Crystal	Space group	Functional	Result
Cs4Pa3UO12	Im-3m	DFT (r2SCAN)	theoretical electronic band gap 1.8 eV
La7Ni3	P63mc	DFT (r2SCAN)	formation energy -0.2 eV atom⁻¹
Sr2Ni4AlGe3	P-4m2	DFT (r2SCAN)	N(E_F) 0.65 per eV per atom
Tb2Ti3Si4	P41212	DFT (r2SCAN)	real part ε_1 of the complex permittivity for 633 nm light 5.0; imaginary part of the dielectric function at 633 nm 17
K2MgSnTe4	I-42m	DFT (r2SCAN)	r2SCAN band gap without spin-orbit coupling 1.24 eV
CaHfWO6	P-31c	DFT (r2SCAN)	electron effective mass m* 2.80 m0
RbAgMoCl6	P312	r2SCAN+U+rVV10	mean Rb Bader volume 28.4 Å3; mean Ag Bader volume 19.4 Å3; mean Mo Bader volume 12.5 Å3; mean Cl Bader volume 31.8 Å3
Rb2PrDyTe4	P2/m	r2SCAN+rVV10	formation energy -1.7 eV atom⁻¹
HfTiW4	F-43m	DFT (r2SCAN)	unscreened free-electron (Drude) plasma energy 4.61 eV; lowest plasmon energy 20.92 eV; solar absorptance of an opaque sample 41 %; visible transmittance T_vis at a film thickness of 10 nm 13 %; ⟨ε_2^inter⟩ (800–2500 nm) 27
Y3Fe7Co2	R-3m	DFT (r2SCAN)	4d-projected electron count per Y site in the occupied bands 2.3; centroid of the occupied Y 4d PDOS (E_F = 0) -2.04 eV; 3d-projected electron count per Fe site in the occupied bands 6.7; centroid of the occupied Fe 3d PDOS (E_F = 0) -2.44 eV; 3d-projected electron count per Co site in the occupied bands 7.8; centroid of the occupied Co 3d PDOS (E_F = 0) -2.65 eV
LaCuMgS3	P21/m	DFT (r2SCAN)	elastic tensor component C46 -2.7 GPa
Rb3LiZn2F9	P-3m1	DFT (r2SCAN)	zinc 3d density of states at the Fermi energy per eV per zinc atom 0.43; fluorine 2p density of states at the Fermi energy per eV per fluorine atom 0.24
LiCa2CeTe4	P2/m	r2SCAN+rVV10	5d-projected electron count per Ce site in the occupied bands 1.8; 4f-projected electron count per Ce site in the occupied bands 1.3; Ce 4f-band center vs. VBM (occupied states) -0.16 eV; 5s-projected electron count per Te site in the occupied bands 1.8; Te 5s-band center vs. VBM (occupied states) -10.55 eV; 5p-projected electron count per Te site in the occupied bands 5.1
Pb2BrF3	C2/m	r2SCAN shifted to the HSE06 gap + spin-orbit coupling	refractive index (589 nm, nearly ⊥ ab plane) 2.04; refractive index along the b axis at 589 nm 2.12; 589 nm refractive index along an indicatrix axis inclined at 8° to a 2.15
LuBiO3	C2/c	r2SCAN shifted to the HSE06 gap	direct optical absorption onset E_onset at 1 μm⁻¹ 4.37 eV; theoretical offset of the absorption onset above the band gap 0.27 eV; direct optical absorption onset E_onset at 10 μm⁻¹ 4.76 eV; direct absorption coefficient at 589 nm 0.00 per μm; ideal solar cell efficiency η (thickness L = 0.5 μm, direct absorption) 0.0 %
AgAuF4	C2/c	r2SCAN+rVV10 shifted to the HSE06 gap	refractive index n (λ → ∞) 1.86; electronic dielectric constant 3.45; refractive index n (λ = 589 nm) 1.91; birefringence Δn at long wavelengths 0.208; Δn at 589 nm 0.262; V_d 18